Computed values

When LiIrAl₂ (Fm3̄m) is calculated with RPA on RPBE's orbitals, for r2SCAN's lowest face, the surface formation energy calculated within the random-phase approximation (RPA) is 1.46 J m⁻².

When YScO₂ (R3̄m) is calculated with RPA on RPBE's orbitals, for r2SCAN's lowest face, the surface formation energy calculated within the random-phase approximation (RPA) is 1.00 J m⁻².

When Mg4Pt2AlSi (P-6m2) is calculated with RPA on RPBE's orbitals, for r2SCAN+rVV10's lowest face, the surface formation energy calculated within the random-phase approximation (RPA) is 1.06 J m⁻².

When Zr₂Ag (I4/mmm) is calculated with RPA on RPBE's orbitals, for r2SCAN+rVV10's lowest face, the surface formation energy calculated within the random-phase approximation (RPA) is 1.59 J m⁻².

When AlB2-type YB₂ is calculated with RPA on RPBE's orbitals, for r2SCAN's lowest face, the surface formation energy calculated within the random-phase approximation (RPA) is 2.00 J m⁻².